| Compound | Symmetry | Method | Lowest zone-center optical phonon frequency (negative if imaginary) [cm-1] |
|---|---|---|---|
| Fe4Pd4Ni5 | I4/m | EAM (force field) | 85.77 |
| hcp copper | P63/mmc | ADP (force field) | 112.4 |